a short-circuited Ru(0001)/wurtzite AlN(0001)/Ru(0001) capacitor (8 cation planes thick, hcp Ru strained to fit the film, abrupt single-domain model, with 2/3 N added for each outermost cation at its top interface, polarized away from the top interface, at the interface that the polarization points toward) was studied in r2SCAN+rVV10 (remark: not checked against measurements), where its density of atomic contacts across the interface between film-side Al and electrode-side Ru equals 24.0 per nm², its minimum Al(film)–Ru(electrode) interatomic distance d$_{min}$ equals 2.58 Å and its interatomic distance averaged over Al(film)···Ru(electrode) contacts equals 2.83 Å.